## Y2O3 in Ia-3, B migration by the vacancy mechanism, bixbyite, on Y's site, paired with a vacancy of Y, charge -3
DFT-HSE06 results
energy barrier for three-dimensional migration: 2.48 eV
energy of the highest-lying transition state in which the impurity atom moves: 2.48 eV

## GaSb, N migration by the interstitial mechanism, zinc-blende, charge 0, unpaired electrons: 1
RPA+ on HSE06's orbitals results
remark: The search reached its limit of time before it had tried every likely hop, so a lower path is likelier than usual; The final single points moved r2SCAN's barrier by +0.23 eV, so it depends on the k-points, or on which electronic state a run finds; The program warned of lost_moment
migration barrier in all three dimensions: 0.70 eV

## LiTaO3 in R3c, S migration by the interstitial mechanism, rhombohedral, charge +2
DFT-HSE06 results
energy barrier for three-dimensional migration: 0.90 eV

## SrS, Sr migration by the vacancy mechanism, rock-salt, charge -2
RPA+ on r²SCAN's orbitals results
remark: not checked against measurements
E<sub>mig</sub> for a single NN jump of 4.27 Å: 1.97 eV

## YOF (yttrium oxyfluoride), V<sub>Y</sub>-mediated Sn<sub>Y</sub> diffusion, rhombohedral, doubly negative
RPA+ on r²SCAN's orbitals results
remark: this method missed its lab check
(0 0 1) in-plane migration barrier: 3.34 eV

## hexagonal WS<sub>2</sub> (tungsten disulfide) in P6<sub>3</sub>/mmc, interstitial germanium (Ge<sub>i</sub>) diffusion, bulk 2H, doubly positive
DFT-HSE06 results
remark: r2SCAN's barrier changed by -0.18 eV from the smaller supercell to the larger, so it may not be converged in the cell's size
energy barrier for migration within the (0 0 1) plane: 1.29 eV

## GaAs, P migration by the vacancy mechanism, zinc-blende, on As's site, paired with a vacancy of As, charge -1
DFT-r2SCAN results
remark: this method missed its lab check
migration barrier in all three dimensions: 2.37 eV

## monoclinic Ga<sub>2</sub>O<sub>3</sub> (gallium oxide) in C2/m, interstitial platinum (Pt<sub>i</sub>) diffusion, β-phase, net charge 0
DFT-HSE06 results
migration barrier height along [0 1 0]: 0.92 eV

## In2O3, Ge migration by the vacancy mechanism, bixbyite, on In's site, paired with a vacancy of In, charge -2
RPA+ on r²SCAN's orbitals results
remark: this method missed its lab check
migration barrier in all three dimensions: 2.21 eV

## SiGe, interstitial zinc (Zn<sub>i</sub>) diffusion, ordered zinc-blende, doubly positive
RPA+ on HSE06's orbitals results
migration barrier in all three dimensions: 0.35 eV

## tetragonal ZrO<sub>2</sub> (zirconia) in P4<sub>2</sub>/nmc, interstitial silicon (Si<sub>i</sub>) diffusion, tetragonal, net charge +4
DFT-r2SCAN results
remark: The lowest form's or the saddle's largest moves, in the smaller cell and then in HSE06, add up to over 0.8 Å, so HSE06's value is less sure
energy barrier for three-dimensional migration: 2.45 eV

## La2O3 in P-3m1, Pt migration by the interstitial mechanism, hexagonal, charge 0
DFT-HSE06 results
energy barrier for migration within the (0 0 1) plane: 1.13 eV